Fe7Co2 in P-3m1, (10-10) surface, 10.3 Å film by DFT (PBEsol) -> magnetization M 2.38 Bohr magnetons per atom
YFeSi(100) surface in P4/nmm, 6.0 Å thick film by BEEF-vdW -> magnetization M 0.46 Bohr magnetons per atom